Q: What does PBE give for InGaAlAs3 [P3m1]?
A: The enthalpy of formation is -0.33 eV per atom.